With r²SCAN+U, we obtain for Sr3FeSbO7 (I4mm) a B0 of 120 GPa.